Calculated properties

1. tetragonal InGa2Al2P5 (I-4m2, No. 119): DFT (PBEsol) (remark: doubtful) static permittivity 12.2